Computed values

| Formula | Space group | Case | Method | Remark | Result | expt. |
|---|---|---|---|---|---|---|
| HfZrW4 | F-43m | Mo_{Hf}, sublattice concentration 1/4 | PBE | - | lattice parameter along the a axis 7.608 Å; mean distance between the dopant and its 16 nearest neighbours 3.180 Å; relative change in volume per atom -1.015 % | - |
| K2PdCl6 | Fm-3m | O_{Cl}, sublattice concentration 1/24 | AM05 | doubtful | net magnetic moment of the simulation cell (spin only) 1 μ_B; max. atomic spin moment m_s 0.831 μ_B | - |
| Hf3W3BiSb | R3 | - | PBE | - | density of electronic states g(E) within roughly 0.4 eV on either side of the Fermi level 0.577 states/eV per atom; Hf3W3Sb2–Hf3W3Bi2 mixing energy (R32 endmembers as reference) 5.756 meV/atom | - |
| SiO2(10-10) | R32 | thickness t = 9.3 Å | WC | - | CBM depth below vacuum 3.30 eV | SiO2 (amorphous): electron affinity 0.9 eV (298 K) |
| LiCuClBr(11-20) | P3m1 | thickness t = 3.9 Å | HSE06 | - | CBM depth below vacuum 2.14 eV | - |
| Mg4ZnCd2O7 | Cm | - | HSE03 | - | calculated band gap E_g 2.52 eV | - |
| Pb3SeTe2 | P-3m1 | neutral Vac_{Pb} (next to 3 Se and 3 Te), 24-site supercell | PBE | - | average outward relaxation of the first-neighbor shell around the defect 0.053 Å; largest displacement magnitude among host-lattice atoms 0.210 Å | - |
| SnO2(0001) | P3121 | thickness t = 8.3 Å | HSE06@PBE | - | E_vac − E_VBM 8.78 eV | SnO2 (P42/mnm): ionisation energy 7.9 eV (valence band maximum relative to vacuum) |
| Zn3GeO4(11-20) | R3m | thickness t = 8.5 Å | r2SCAN | doubtful: it includes the strain energy of another functional's geometry | surface energy σ 0.47 J m-2 | - |
| Cd3SSeTe(100) | Imm2 | thickness t = 6.6 Å | PBEsol | - | CBM depth below vacuum 4.24 eV | - |
| K | Im-3m | (001) surface, 13.0 Å film | PET-OMat-S (machine-learned potential) | - | surface energy σ 0.08 J m-2 | K (Im-3m): mean surface energy 0.12 J/m² |
| Li4AlTaO6(010) | Amm2 | thickness t = 15.5 Å | LDA | - | CBM depth below vacuum 2.36 eV | - |
| Mn | Fm-3m | Ni_{Mn}, sublattice concentration 1/27 | r2SCAN | doubtful | substitutional energy 0.14 eV | - |
| NbWS2Se2 | P-6m2 | Bi substituting for W, 1 in 4 | PBE+D3(BJ) | - | substitutional energy 4.30 eV | - |
| α-Co(0001) | P63/mmc | thickness t = 13.9 Å | PBE | - | net magnetization 1.63 μB per atom | - |
| MoReS3Se | P3m1 | - | PBE+D3(BJ) | doubtful: the cell's symmetry or starting geometry may have kept it from a lower structure | density of electronic states g(E) within roughly 0.4 eV on either side of the Fermi level 0.373 states/eV per atom | - |